glassy InGaZnO4, Zn atom (neighbours O at 1.99, 2.08, 2.14 and 2.21 Å; H at 1.72 Å; nearest metal In at 3.05 Å; 1.72 Å from the defect) at an O vacancy holding one H (charge -1; as H on metal; the missing O was bonded to 2 Ga and 1 Zn; nearest metals Ga at 1.9 Å, Zn at 2.1 Å, Ga at 2.7 Å, Ga at 3.1 Å and Zn at 3.4 Å)
functional: HSE06 ΔSCF on r2SCAN geometries
remark: not checked against measurements; a learned potential made the glass; it may ionize in a larger cell; metals trap two of the electrons, and in HSE06 such forms are almost never as stable as charge +1; without the cell's charged background, about 0.2 eV higher per unit of positive charge
ΔBE(Zn 2p) relative to the Zn mean in the defect-free film: 0.13 eV